Cd₂SiS₄ [#121], +2% uniaxial deformation along [100]
functional: DFT (r2SCAN)
εs: 9

FrPbF₃ [#161]
functional: DFT (PBEsol)
εs: 18